First-principles data

compound, symmetry, system, functional, remark, effective mass of electrons [m_e], experiment
β-sodium acid sulfate, -, -, PBE, -, 0.56, -
ditantalum pentoxide (Ta2O5), "C2/m, no. 12", -1% (001) biaxial strain, optB88-vdW, -, 0.46, -
magnesium zinc cadmium oxide (Mg2ZnCdO4), "P-4m2, no. 115", -, RPBE, -, 0.25, -
magnesium zinc oxide (MgZnO2), "Pmc21, no. 26", +0.8% [100] uniaxial strain, LDA, -, 0.27, -
zinc-blende ZnSe, F-43m, +2.4% uniaxial strain along [110], GLLB-SC, -, 0.12, "unstrained ZnSe (zincblende, F-43m): electron mass 0.14 m_e"
SnSiO4, "Pc, no. 7", -, r2SCAN, -, 0.57, -
Si, C2/m, -0.8% biaxial strain in the (001) plane, PBEsol, doubtful: the gap is so narrow that the bands may be inverted, 0.30, unstrained Si (phase not stated): electron mass 0.19 m_e (light electrons (smaller of two masses))
Al3As2Sb, "I-4m2, no. 119", +0.75% [001] uniaxial strain, PBE+D3(BJ), doubtful, 0.13, -
cesium barium iodide (CsBaI3), "Pm-3m, no. 221", -, PBE+D3, -, 0.38, -
Mg2SnSiO6, "R3, no. 146", "(0001) in-plane biaxial strain of +3%, no out-of-plane cell relaxation", PBE, -, 0.33, -
Ce2HfO6, Immm, -, PBEsol, doubtful, 4.87, -
potassium bismuth hafnium oxide (KBiHf2O6), "Amm2, no. 38", "(100) in-plane biaxial strain of +1.5%, no out-of-plane cell relaxation", PBEsol, doubtful, 1.12, -